Simulation summary

compound, space group, system, method, remark, result
MoIr3, P63/mmc, -, TPSS, -, DOS near E_F (about ±0.4 eV) 0.639 states/eV per atom
Sr2Au4ZnGe3, P-4m2, "neutral Ge monovacancy (5-fold site), 30-site supercell, all Δμ = 0 relative to the elemental phases", PBEsol, -, formation enthalpy 1.3 eV
MgY5Sc4, P4/mmm, "(110) surface, t_film = 4.9 Å", HISS, -, DOS near E_F (about ±0.2 eV) 1.316 states/eV per atom
Zr2CoNi3Si4, P-4m2, -, LDA, doubtful: the smearing may have much effect on the result, largest local magnetic moment (spin contribution) 0.003 μ_B
Ba4Mg3Zn, P4/mmm, "neutral Zn-on-Mg antisite (next to 8 Ba and 6 Mg), 32-atom cell", PBEsol, -, DOS near E_F (about ±0.4 eV) 0.923 states/eV per atom
K2Mn3S4, P2/c, -, r²SCAN, not the ground state, largest local magnetic moment (spin contribution) 4.391 μ_B
Pt5S3Se6Te, P3m1, "neutral Se monovacancy (site 5 of 6), 45-atom simulation cell", r2SCAN+D3(BJ), -, "avg. 1NN radial relaxation around the defect (+ outward, − inward) -0.013 Å; largest host-atom relaxation distance 0.127 Å"
Ir8Rh2Co, C2/m, -, BLYP, -, DOS near E_F (about ±0.4 eV) 1.136 states/eV per atom; near-E_F spin polarization 0.66 %; largest local magnetic moment (spin contribution) 0.950 μ_B